Computed values

Compound	Symmetry	Case	Theory	Result
monoclinic Co<sub>2</sub>SbAsS<sub>2</sub>	P2<sub>1</sub>, No. 4	uniaxial strain ε = +2% along [001]	MS1	energy relative to the unstrained structure 5.078 meV atom⁻¹; uniaxial normal stress (compression negative) 5.279 GPa
tetragonal SrPtGa<sub>2</sub>Si	I4mm, No. 107	-	PET-OMAD-S (machine-learned potential)	volume 19.4 Å³ per atom